First-principles data

Within TPSS, Al₄Ru₅Ta (P4/mmm, tetragonal) is found to have a volume of 13.9 Å³/atom. Ba₂O₆ScTi (Fm3̄m, cubic) was studied in LDA, where its density of states within about 0.2 eV of the Fermi level equals 0.682 states/eV per atom.